{"formula": "AlN", "case": "H dopant on a N site, 1×10²⁰ defects per cm³, -1 charge state, spin 1/2, H relaxed to an interstitial-like position next to its vacated site, excluding scattering by free carriers, orientationally averaged", "xc": "HSE06 (partly with r2SCAN force constants) + T-matrix and Boltzmann transport", "remark": "the same calculation in r2SCAN missed its lab check on dopants that give free carriers; the defect's scattering is probably a little low; leaves out scattering by the defect's spin or reorientation; the change in the bonds probably reaches beyond the atoms calculated; from a small supercell, whose images affect the defect strongly; rough, as a distortion around the defect is nearly unstable", "phononic thermal conductivity kph at 200 K [W/m·K]": 141, "phononic thermal conductivity kph at 400 K [W/m·K]": 86.0, "phononic thermal conductivity kph at 600 K [W/m·K]": 65.1}